CCSD(T)//ωB97X-D3(BJ) predicts that the gas-phase protolysis Si(CH3)4 + CH3C(O)OH → Si(CH3)3(OC(CH3)(O)) + CH4 (remark: the same calculation in ωB97M-V missed its lab check on activation energies) has a ΔH‡(298 K) relative to separated reactants on the singlet surface of 172.8 kJ/mol.
r2SCAN-D4//ωB97X-D3(BJ) gives the gas-phase abstraction Pt(CH3)3Cp + O → Pt(CH2)(CH3)2Cp + OH (remark: the same calculation in ωB97M-V missed its lab check on activation energies; the saddle lies below the separated products) a ΔH‡(298 K) relative to separated reactants on the triplet surface of -44.6 kJ/mol.
PBE0-D3(BJ)//ωB97X-D3(BJ) gives the homogeneous gas-phase protolytic reaction between WCl5 and CH3CH2OH producing W(CH3CH2O)Cl4 and HCl (remark: the same calculation in ωB97M-V missed its lab check on activation energies; strong spin-orbit coupling is left out) an enthalpy barrier at 298 K with respect to the free reactants on the doublet potential energy surface of -18.5 kJ/mol.
r2SCAN-D4//ωB97X-D3(BJ) gives the abstraction reaction IrH(CO)4 + O → Ir(CO)4 + OH in the gas phase (remark: the same calculation in ωB97M-V missed its lab check on activation energies; strong spin-orbit coupling is left out) a ΔH‡(298 K) relative to separated reactants on the triplet surface of -19.7 kJ/mol.
PBE0-D3(BJ)//ωB97X-D3(BJ) gives the gas-phase protolysis Ni(CH2CHCH2)Cp + H2O2 → Ni(OOH)Cp + CH3CHCH2 (remark: the same calculation in ωB97M-V missed its lab check on activation energies) a ΔH‡(298 K) relative to separated reactants on the triplet surface of 48.8 kJ/mol.
CCSD(T)//ωB97X-D3(BJ) gives the gas-phase protolysis WCl5I + HI → WCl4I2 + HCl (remark: the same calculation in ωB97M-V missed its lab check on activation energies; its basis overbinds saddles with such heavy atoms, so the barrier is probably too low) a ΔH‡(298 K) relative to separated reactants on the singlet surface of 103.7 kJ/mol.
PW6B95-D3(BJ)//ωB97X-D3(BJ) (ωB97X-V for some structures) gives the insertion W(CH3)6(g) + SiF2(g) → W(SiF2CH3)(CH3)5(g) (remark: the same calculation in ωB97M-V missed its lab check on activation energies) a ΔH‡(298 K) relative to separated reactants on the singlet surface of -7.4 kJ/mol.
PBE0-D3(BJ)//ωB97X-D3(BJ) gives the protonolysis reaction RhF6 + CH3CH(CH3)OH → Rh(CH3CH(CH3)O)F5 + HF in the gas phase (remark: the same calculation in ωB97M-V missed its lab check on activation energies) a H(TS) − H(separated reactants) at 298 K on the quartet path of -29.1 kJ/mol.